{"compound": "In4Ga4S3Se5", "space_group": "P3m1", "system": "+6.75% shear strain between [1-100] and [0001]", "method": "PET-OMat-S+D3(BJ) (machine-learned potential)", "remark": "doubtful", "energy relative to the unstrained cell [meV/atom]": -0.309, "shear stress [GPa]": -0.021}
{"compound": "Al4CoMnNi4", "space_group": "No. 99", "method": "LDA", "remark": "doubtful: it includes the strain energy of another functional's geometry", "formation energy [eV/atom]": -0.52}
{"compound": "CoPtSi4", "space_group": "No. 166", "method": "MS2", "density of states within about 0.2 eV of the Fermi level [states/eV per atom]": 0.188}
{"compound": "GaIn2N2Sb", "space_group": "No. 44", "method": "PET-OMat-S (machine-learned potential)", "shear modulus (Hill average) [GPa]": 35.00, "Young's modulus (Hill average) [GPa]": 92.30, "Poisson's ratio (Hill average)": 0.319, "longitudinal speed of sound in a polycrystal [km/s]": 4.543, "transverse speed of sound in a polycrystal [km/s]": 2.344, "elastic Debye temperature [K]": 290.2}